r2SCAN with spin–orbit coupling predicts that CsAgLaBr5 [C2/c] has a VB spin splitting of 0.00 meV, a valence-band linear Rashba/Dresselhaus spin-splitting coefficient of 0.00 eV Å, a spin splitting of the conduction band of 0.00 meV and a spin-splitting parameter α of the conduction band of 0.00 eV Å.

r2SCAN with spin–orbit coupling gives BaBeCl4 [Pnna] a VB spin splitting of 0.00 meV, a valence-band linear Rashba/Dresselhaus spin-splitting coefficient of 0.00 eV Å, a spin splitting of the conduction band of 0.00 meV and a spin-splitting parameter α of the conduction band of 0.00 eV Å.

r2SCAN with spin–orbit coupling gives sodium permanganate [P2_1/c] a VB spin splitting of 0.00 meV, a valence-band linear Rashba/Dresselhaus spin-splitting coefficient of 0.00 eV Å, a spin splitting of the conduction band of 0.00 meV and a spin-splitting parameter α of the conduction band of 0.00 eV Å.

r2SCAN with spin–orbit coupling predicts that CsNaNbOF5 [Pbcn] has a VB spin splitting of 0.00 meV, a valence-band linear Rashba/Dresselhaus spin-splitting coefficient of 0.00 eV Å, a spin splitting of the conduction band of 0.00 meV and a spin-splitting parameter α of the conduction band of 0.00 eV Å.

r2SCAN with spin–orbit coupling predicts that SrY2TiN4 [Cmcm] has a VB spin splitting of 0.00 meV, a valence-band linear Rashba/Dresselhaus spin-splitting coefficient of 0.00 eV Å, a spin splitting of the conduction band of 0.00 meV and a spin-splitting parameter α of the conduction band of 0.00 eV Å.

r2SCAN with spin–orbit coupling predicts that Cs2ThI2Br4 [I4/mmm] has a VB spin splitting of 0.00 meV, a valence-band linear Rashba/Dresselhaus spin-splitting coefficient of 0.00 eV Å, a spin splitting of the conduction band of 0.00 meV and a spin-splitting parameter α of the conduction band of 0.00 eV Å.

r2SCAN with spin–orbit coupling gives AsCl3 [P212121] a VB spin splitting of 3 meV and a spin splitting of the conduction band of 12 meV.

r2SCAN with spin–orbit coupling gives C3H4N6O2 [P21/c] a VB spin splitting of 0.00 meV, a valence-band linear Rashba/Dresselhaus spin-splitting coefficient of 0.00 eV Å, a spin splitting of the conduction band of 0.00 meV and a spin-splitting parameter α of the conduction band of 0.00 eV Å.

r2SCAN with spin–orbit coupling predicts that RbAg2NbCl8 [P-1] has a VB spin splitting of 0.00 meV, a valence-band linear Rashba/Dresselhaus spin-splitting coefficient of 0.00 eV Å, a spin splitting of the conduction band of 0.00 meV and a spin-splitting parameter α of the conduction band of 0.00 eV Å.

r2SCAN with spin–orbit coupling gives RbK2Au3P2 [R-3m] a VB spin splitting of 0.00 meV, a valence-band linear Rashba/Dresselhaus spin-splitting coefficient of 0.00 eV Å, a spin splitting of the conduction band of 0.00 meV and a spin-splitting parameter α of the conduction band of 0.00 eV Å.

r2SCAN with spin–orbit coupling gives CaMgVO4F [C2/c] a VB spin splitting of 0.00 meV, a valence-band linear Rashba/Dresselhaus spin-splitting coefficient of 0.00 eV Å, a spin splitting of the conduction band of 0.00 meV and a spin-splitting parameter α of the conduction band of 0.00 eV Å.

r2SCAN with spin–orbit coupling predicts that Y2Zr8O19 [P-4m2] has a VB spin splitting of 0.00 meV and a spin splitting of the conduction band of 0.00 meV.

r2SCAN with spin–orbit coupling predicts that germanium dioxide [I-4m2] has a VB spin splitting of 0.00 meV and a spin splitting of the conduction band of 0.00 meV.

r2SCAN with spin–orbit coupling predicts that C20H17N3O3 [P1] has a VB spin splitting of 0.00 meV and a spin splitting of the conduction band of 0.00 meV.

r2SCAN with spin–orbit coupling predicts that C17H16Cl2N2 [P-1] has a VB spin splitting of 0.00 meV, a valence-band linear Rashba/Dresselhaus spin-splitting coefficient of 0.00 eV Å, a spin splitting of the conduction band of 0.00 meV and a spin-splitting parameter α of the conduction band of 0.00 eV Å.

r2SCAN with spin–orbit coupling predicts that MgH4S2Cl2 [C2/m] has a VB spin splitting of 0.00 meV, a valence-band linear Rashba/Dresselhaus spin-splitting coefficient of 0.00 eV Å, a spin splitting of the conduction band of 0.00 meV and a spin-splitting parameter α of the conduction band of 0.00 eV Å.